Calculations on tetragonal AuCoMn2 (P4/mmm) with DFT-PBEsol (remark: not the ground state) yield a calculated bandgap energy of 0.00 eV.